formula, functional, remark, "binding strength at the deepest site, measured from the isolated atom (positive if bound) [eV]", transition-state energy for penetration relative to the free atom [eV], energy at the global minimum site vs. adatom on the pristine sheet [eV], "transition-state energy for passing through the sheet, relative to an adatom on the pristine sheet [eV]"
one Li atom on substrate-free monolayer 1H-MoTe2 with one vacant Mo site, rev-vdW-DF2 on r²SCAN+rVV10 geometries, the same calculation in r2SCAN+rVV10 missed its lab check, 3.00, -1.91, -1.67, -0.58